Simulation summary

[rev-vdW-DF2] (101) surface of α-cristobalite SiO2 with 4.9 Q³ silanols/nm², band of the Hf-Cl stretch of Cl bonded to Hf (mixed with the skeletal bend at Ge bonded to four O; the lower in wavenumber of 2 such; one mode per cell) at the reacting site after the step Ge-O-H* + HfCl4 → Ge-O-HfCl3* + HCl (earlier: GeCl4 binds at O-H and loses Cl as HCl, then H2O replaces the grafted group's Cl with OH, releasing HCl (three times)), cell area 1.6 nm² (remark: not checked against measurements; the product may have lower forms; less sure, as it couples to atoms that were held): infrared intensity (per cell, field normal to the surface) = 12 km/mol
[r2SCAN+rVV10] otherwise H-passivated (110) surface of Si, band of the bend of H bonded to Ge and Si (mixed with the bend of SiH bonded to three Si; the lower in wavenumber of 2 such; one mode per cell) at the reacting site after the step GeH3* → GeH* + H2(g) (at two bonded surface atoms (Si-GeH3 and Si-H)), cell area 1.3 nm² (remark: not checked against measurements; the product may have lower forms): infrared intensity (per cell, field normal to the surface) = 0.3 km/mol